Simulation summary

Within DFT (r2SCAN), an O vacancy in a TiN(001)/monoclinic HfO2(010)/TiN(001) stack (site coordinated to 3 Hf and 1 Ti, 2.0 Å from the electrode's surface plane at interface 1, 9.4×10¹³ cm⁻²) (remark: one site in one model) is found to have a number of electrons transferred from the defect to the electrode (Bader) of 0.25 and a separation of the closest Hf–Ti pair of neighbours across the vacancy of 3.10 angstrom.
interstitial N in a stack of orthorhombic Hf0.5Zr0.5O2 between TiN(111) electrodes with 5.6 more O per nm² (N = 6.3×10¹³ cm⁻², 1.5 Å from the electrode's outermost plane at interface 1) was studied in DFT (r2SCAN) (remark: one site in one model; the defect moves or rebonds away from this site), where its number of electrons transferred from the defect to the electrode (Bader) equals -0.38, its nearest-neighbour distance of the N atom (N–Ti) equals 2.07 angstrom and its net Bader charge of the N atom equals -1.83 e.
Within LAK, C on O's site in a stack of monoclinic ZrO2(010) between TiN(001) electrodes (3.1 Å from the electrode's outer plane at interface 1, in the monoclinic ZrO2, at a site bonded to 1 Ti + 2 Zr, 9.2×10¹³ per cm²) (remark: one site in one model; the defect moves or rebonds away from this site) is found to have a number of electrons transferred from the defect to the electrode (Bader) of -0.62 and a net Bader charge of the C atom of -1.86 e.